A chromium-on-silicon substitution in α-Si₃N₄ [P31c] (substituting at Wyckoff site 6c with 4 N around it at a mean 1.74 Å, best-case growth environment for doping, Cr at -0.72 eV and Si at -1.6 eV versus their elemental reservoirs) was studied in r²SCAN with HSE06 band edges (remark: an unsure finite-size correction; not checked against measurements), where its formation energy at the VBM for charge state -3 equals 16.15 eV and its formation energy at the VBM for charge state -4 equals 22.25 eV.
Iron in an interstitial position in h-BN [P6₃/mmc] (at the chemical-potential limit giving the lowest formation energy, Δμ(Fe) = 0 eV (elemental reference)) was studied in r²SCAN+rVV10 with HSE06 band edges (remark: a lower state may be missing; the defect may not keep this charge in a larger cell; not checked against measurements), where its formation energy at the VBM for charge state -2 equals 15.11 eV.